Calculated properties

formula; space group; theory; result
Lu3RuO7; Amm2, no. 38; r2SCAN shifted to the HSE06 gap; "a-axis refractive index at 589 nm 2.50; refractive index for 589 nm light polarised parallel to the b-axis 2.52; nc(589 nm) 2.53"
Ba2Mg2Ag; C2/c, no. 15; r2SCAN; volume 35 Å^3/atom